Simulation summary

| Compound | Space group | Case | Theory | γ_surf [J m⁻²] |
|---|---|---|---|---|
| ordered Ge0.5Si0.5O2 (010) | Cmmm, No. 65 | 9.2 Å film | PET-OMAD-S (machine-learned potential) | 1.20 |